DFT results

Compound, Symmetry, Method, Splitting of the top two valence bands [eV]
monoclinic K3Nb2AsSe11, "Cc, #9", r²SCAN+rVV10, 0.00